Calculated properties

At the r2SCAN level, FeNi2 (Cmcm) shows a bulk modulus B$_{0}$ of 204 GPa.